formula; space group; method; remark; ΔE_mix vs. Pm-3m NaSn3 and Pm-3m NaBi3 [meV atom⁻¹]
Na2SnBi5; I4/mmm; MACE-MPA-0 (machine-learned potential); doubtful: the cell and its end members may not have kept one structure; 1.257